First-principles data

InP(110) (bare), band of the symmetric Si-C stretch of CH3 bonded to Si (one mode per cell) at the reacting site after the step SiMe3(NMe2) → SiMe3* + NMe2*, computational cell 1.5 nm² in area | r²SCAN+rVV10 (remark: not checked against measurements; the product may have lower forms) | absolute IR intensity A per cell (E-field perpendicular to the surface): 4.0 km/mol
α-cristobalite SiO2(101) with 4.9 single silanols per nm², band of the Hf-O stretch of OH bonded to Hf (mixed with the bend of OH bonded to Hf; the 3rd highest in wavenumber of 3 such; 2 modes per cell) at the reacting site before the step Hf-O-H* + AlMe3 → Hf-O-AlMe2* + CH4 (earlier: HfCl4 binds at O-H and loses Cl as HCl, then H2O replaces the grafted group's Cl with OH, releasing HCl (three times)), 1.6 nm² cell | rev-vdW-DF2 (remark: not checked against measurements) | absolute IR intensity A per cell (E-field perpendicular to the surface): 5.5 km/mol